DFT results

In the lab, KNbO3 (Amm2) shows a static permittivity of 700 (293 K, approximate value). We ran LDA on rhombohedral perovskite KNbO3 and found that its static permittivity is 73.0. We ran r2SCAN on BaLiAgGeSe4 (I-4) (+3% uniaxial strain along [001], other dimensions held) (remark: doubtful) and found that its static permittivity is 10.5.